1. SrRuFeO6 in P312: WC (remark: doubtful) net magnetic moment μ 0.00 μ_B/atom